First-principles data

Crystal; Symmetry; Theory; Result
calcium yttrium tungsten oxide (Ca2YWO6); #12; r²SCAN+U; "principal component of the electric field gradient at the calcium site -1.86 ×10²¹ V/m²; asymmetry parameter of the electric field gradient at Ca 0.59; Ca NQCC (absolute value) 1.83 MHz; max. NQR freq. (Ca) 0.378 MHz; principal component of the electric field gradient at the yttrium site 7.14 ×10²¹ V/m²; asymmetry parameter of the electric field gradient at Y 0.67"
Y-Bi compound YBi; #194; r²SCAN+rVV10; "principal component of the electric field gradient at the yttrium site -4.35 ×10²¹ V/m²; asymmetry parameter of the electric field gradient at Y 0.00; principal component of the electric field gradient at the bismuth site 2.45 ×10²¹ V/m²; asymmetry parameter of the electric field gradient at Bi 0.00; Bi NQCC (absolute value) 25.0 MHz; max. NQR freq. (Bi) 4.16 MHz"
calcium gold nitride (Ca3AuN); #62; DFT-r2SCAN; "principal component of the electric field gradient at the nitrogen site -0.05 ×10²¹ V/m²; asymmetry parameter of the electric field gradient at N 0.84; N NQCC (absolute value) 0.024 MHz; max. NQR freq. (N) 0.023 MHz"
Sm-Ru compound Sm3Ru; #62; DFT-r2SCAN; "principal component of the electric field gradient at the ruthenium site 5.31 ×10²¹ V/m²; asymmetry parameter of the electric field gradient at Ru 0.79; Ru NQCC (absolute value) 59.0 MHz; max. NQR freq. (Ru) 16.2 MHz"
ZrSnO4; C2/c; DFT-r2SCAN; "principal component of the electric field gradient at the zirconium site -7.20 ×10²¹ V/m²; asymmetry parameter of the electric field gradient at Zr 0.06; Zr NQCC (absolute value) 30.6 MHz; max. NQR freq. (Zr) 9.18 MHz; principal component of the electric field gradient at the tin site -8.99 ×10²¹ V/m²; asymmetry parameter of the electric field gradient at Sn 0.19"
Mg2PdZnGa; P21/m; DFT-r2SCAN; "principal component of the electric field gradient at the palladium site 2.80 ×10²¹ V/m²; asymmetry parameter of the electric field gradient at Pd 0.01; Pd NQCC (absolute value) 44.7 MHz; max. NQR freq. (Pd) 13.4 MHz; principal component of the electric field gradient at the zinc site 4.21 ×10²¹ V/m²; asymmetry parameter of the electric field gradient at Zn 0.25"
Ca4CN4; #62; DFT-r2SCAN; "principal component of the electric field gradient at the carbon site -3.98 ×10²¹ V/m²; asymmetry parameter of the electric field gradient at C 0.02"
Y-Mn-Co compound Y2Mn2Co15; #166; DFT-r2SCAN; "principal component of the electric field gradient at the yttrium site 2.99 ×10²¹ V/m²; asymmetry parameter of the electric field gradient at Y 0.00; principal component of the electric field gradient at the manganese site 4.08 ×10²¹ V/m²; asymmetry parameter of the electric field gradient at Mn 0.00; Mn NQCC (absolute value) 32.5 MHz; max. NQR freq. (Mn) 9.76 MHz"
Ba2Pt6GaP; R-3m; DFT-r2SCAN; "principal component of the electric field gradient at the barium site -6.11 ×10²¹ V/m²; asymmetry parameter of the electric field gradient at Ba 0.00; Ba NQCC (absolute value) 34.8 MHz; max. NQR freq. (Ba) 17.4 MHz; principal component of the electric field gradient at the gallium site -11.3 ×10²¹ V/m²; asymmetry parameter of the electric field gradient at Ga 0.00"
barium neodymium ruthenium oxide (Ba2NdRuO6); #12; DFT-r2SCAN; "principal component of the electric field gradient at the barium site -2.38 ×10²¹ V/m²; asymmetry parameter of the electric field gradient at Ba 0.69; Ba NQCC (absolute value) 13.6 MHz; max. NQR freq. (Ba) 7.32 MHz; principal component of the electric field gradient at the ruthenium site 0.26 ×10²¹ V/m²; asymmetry parameter of the electric field gradient at Ru 0.12"
calcium silver bismuth chloride (CaAgBiCl6); #163; r²SCAN+rVV10; "principal component of the electric field gradient at the silver site 0.60 ×10²¹ V/m²; asymmetry parameter of the electric field gradient at Ag 0.00; principal component of the electric field gradient at the calcium site 0.57 ×10²¹ V/m²; asymmetry parameter of the electric field gradient at Ca 0.00; Ca NQCC (absolute value) 0.566 MHz; max. NQR freq. (Ca) 0.121 MHz"
Li-Pa-Ni compound LiPaNi4; #216; DFT-r2SCAN; "principal component of the electric field gradient at the lithium site 0.00 ×10²¹ V/m²; principal component of the electric field gradient at the protactinium site 0.00 ×10²¹ V/m²; principal component of the electric field gradient at the nickel site -5.62 ×10²¹ V/m²; asymmetry parameter of the electric field gradient at Ni 0.00; Ni NQCC (absolute value) 22.0 MHz; max. NQR freq. (Ni) 11.0 MHz"
EuCsI2Cl; #127; r²SCAN+rVV10; "principal component of the electric field gradient at the cesium site 1.98 ×10²¹ V/m²; asymmetry parameter of the electric field gradient at Cs 0.46; Cs NQCC (absolute value) 0.164 MHz; max. NQR freq. (Cs) 0.034 MHz; principal component of the electric field gradient at the europium site -13.2 ×10²¹ V/m²; asymmetry parameter of the electric field gradient at Eu 0.00"
strontium copper selenide (SrCu2Se2); #62; DFT-r2SCAN; "principal component of the electric field gradient at the strontium site -3.40 ×10²¹ V/m²; asymmetry parameter of the electric field gradient at Sr 0.16; Sr NQCC (absolute value) 25.0 MHz; max. NQR freq. (Sr) 4.16 MHz"
NiPt5; Cmmm; DFT-r2SCAN; "principal component of the electric field gradient at the nickel site -7.46 ×10²¹ V/m²; asymmetry parameter of the electric field gradient at Ni 0.34; Ni NQCC (absolute value) 29.2 MHz; max. NQR freq. (Ni) 14.9 MHz"
vanadium aluminum germanide (V2Al5Ge5); #63; DFT-r2SCAN; "principal component of the electric field gradient at the vanadium site -3.92 ×10²¹ V/m²; asymmetry parameter of the electric field gradient at V 0.52; V NQCC (absolute value) 4.92 MHz; max. NQR freq. (V) 1.02 MHz"
Mn-Pd-Au compound MnPd2Au2; #12; DFT-r2SCAN; "principal component of the electric field gradient at the manganese site -0.49 ×10²¹ V/m²; asymmetry parameter of the electric field gradient at Mn 0.21; Mn NQCC (absolute value) 3.91 MHz; max. NQR freq. (Mn) 1.16 MHz"
Li-Cu-Al compound Li2CuAl2; #166; DFT-r2SCAN; "principal component of the electric field gradient at the lithium site -0.08 ×10²¹ V/m²; asymmetry parameter of the electric field gradient at Li 0.00; Li NQCC (absolute value) 0.078 MHz; max. NQR freq. (Li) 0.039 MHz; principal component of the electric field gradient at the copper site -0.29 ×10²¹ V/m²; asymmetry parameter of the electric field gradient at Cu 0.00"
K2NHS2O6; #15; DFT-r2SCAN; "principal component of the electric field gradient at the potassium site -1.23 ×10²¹ V/m²; asymmetry parameter of the electric field gradient at K 0.52; K NQCC (absolute value) 1.79 MHz; max. NQR freq. (K) 0.934 MHz; principal component of the electric field gradient at the nitrogen site -12.4 ×10²¹ V/m²; asymmetry parameter of the electric field gradient at N 0.26"
thallium yttrium iodide (Tl3YI6); #5; r²SCAN+rVV10; "principal component of the electric field gradient at the yttrium site 0.47 ×10²¹ V/m²; asymmetry parameter of the electric field gradient at Y 0.26"
Sr3Fe2MoO9; P-3m1; r²SCAN+U; "principal component of the electric field gradient at the iron site 0.94 ×10²¹ V/m²; asymmetry parameter of the electric field gradient at Fe 0.00; principal component of the electric field gradient at the molybdenum site 0.52 ×10²¹ V/m²; asymmetry parameter of the electric field gradient at Mo 0.00; Mo NQCC (absolute value) 0.278 MHz; max. NQR freq. (Mo) 0.083 MHz"
Pt-Ag-Bi compound PtAgBi6; #148; r²SCAN+rVV10; "principal component of the electric field gradient at the silver site 5.81 ×10²¹ V/m²; asymmetry parameter of the electric field gradient at Ag 0.00; principal component of the electric field gradient at the bismuth site -17.7 ×10²¹ V/m²; asymmetry parameter of the electric field gradient at Bi 0.74; Bi NQCC (absolute value) 181 MHz; max. NQR freq. (Bi) 28.8 MHz"
Ca-Zr-Zn compound CaZr2Zn9; #166; DFT-r2SCAN; "principal component of the electric field gradient at the zirconium site 3.54 ×10²¹ V/m²; asymmetry parameter of the electric field gradient at Zr 0.00; Zr NQCC (absolute value) 15.1 MHz; max. NQR freq. (Zr) 4.53 MHz"
La2AuZn; Pmma; DFT-r2SCAN; "principal component of the electric field gradient at the zinc site -0.45 ×10²¹ V/m²; asymmetry parameter of the electric field gradient at Zn 0.89; Zn NQCC (absolute value) 1.32 MHz; max. NQR freq. (Zn) 0.355 MHz"
Ba-Zn-In compound Ba4Zn3In; #139; DFT-r2SCAN; "principal component of the electric field gradient at the barium site -2.26 ×10²¹ V/m²; asymmetry parameter of the electric field gradient at Ba 0.70; Ba NQCC (absolute value) 12.9 MHz; max. NQR freq. (Ba) 6.97 MHz; principal component of the electric field gradient at the indium site -0.73 ×10²¹ V/m²; asymmetry parameter of the electric field gradient at In 0.00"
barium iron titanium oxide (BaFe4Ti2O11); #15; r²SCAN+U; "principal component of the electric field gradient at the barium site -10.7 ×10²¹ V/m²; asymmetry parameter of the electric field gradient at Ba 0.02; Ba NQCC (absolute value) 61.2 MHz; max. NQR freq. (Ba) 30.6 MHz"
MgNb2O6; Pbcn; DFT-r2SCAN; "principal component of the electric field gradient at the magnesium site 0.40 ×10²¹ V/m²; asymmetry parameter of the electric field gradient at Mg 0.92; Mg NQCC (absolute value) 1.91 MHz; max. NQR freq. (Mg) 0.511 MHz; principal component of the electric field gradient at the niobium site 7.58 ×10²¹ V/m²; asymmetry parameter of the electric field gradient at Nb 0.25"
Co4Ba2Ge3As; #38; DFT-r2SCAN; "principal component of the electric field gradient at the cobalt site 1.69 ×10²¹ V/m²; asymmetry parameter of the electric field gradient at Co 0.62; Co NQCC (absolute value) 17.2 MHz; max. NQR freq. (Co) 3.54 MHz; principal component of the electric field gradient at the arsenic site 3.66 ×10²¹ V/m²; asymmetry parameter of the electric field gradient at As 0.04"
Zr-Al-Pb compound Zr5AlPb3; #193; DFT-r2SCAN; "principal component of the electric field gradient at the aluminum site 0.88 ×10²¹ V/m²; asymmetry parameter of the electric field gradient at Al 0.00; Al NQCC (absolute value) 3.12 MHz; max. NQR freq. (Al) 0.936 MHz; principal component of the electric field gradient at the lead site -19.9 ×10²¹ V/m²; asymmetry parameter of the electric field gradient at Pb 0.46"
Mg7Zr2; P-31m; DFT-r2SCAN; "principal component of the electric field gradient at the zirconium site 3.80 ×10²¹ V/m²; asymmetry parameter of the electric field gradient at Zr 0.00; Zr NQCC (absolute value) 16.2 MHz; max. NQR freq. (Zr) 4.85 MHz"
TeSeO; P21/m; r²SCAN+rVV10; "principal component of the electric field gradient at the tellurium site -31.5 ×10²¹ V/m²; asymmetry parameter of the electric field gradient at Te 0.15; principal component of the electric field gradient at the selenium site -40.3 ×10²¹ V/m²; asymmetry parameter of the electric field gradient at Se 0.26; principal component of the electric field gradient at the oxygen site 11.1 ×10²¹ V/m²; asymmetry parameter of the electric field gradient at O 0.45"
Sr3LiSbO6; #167; DFT-r2SCAN; "principal component of the electric field gradient at the oxygen site 6.79 ×10²¹ V/m²; asymmetry parameter of the electric field gradient at O 0.10; O NQCC (absolute value) 4.20 MHz; max. NQR freq. (O) 1.26 MHz"